DFT results

Formula  Space group  Method  Result
Cs2US2Cl2  I4/mmm  r²SCAN+rVV10  distance between the nearest uranium and sulfur atoms 2.65 Å; distance between the nearest uranium and chlorine atoms 2.77 Å; distance between the nearest cesium and chlorine atoms 3.47 Å
SbTe3O8  Ia-3  r2SCAN  distance between the nearest tellurium and oxygen atoms 1.89 Å; distance between the nearest antimony and oxygen atoms 2.10 Å
Ru2Y5O12  C2/m  r2SCAN  distance between the nearest ruthenium and oxygen atoms 1.93 Å; distance between the nearest yttrium and oxygen atoms 2.25 Å
CaAg2NpBr8  P2/m  r²SCAN+rVV10  distance between the nearest silver and bromine atoms 2.74 Å; distance between the nearest neptunium and bromine atoms 2.76 Å; distance between the nearest calcium and bromine atoms 2.79 Å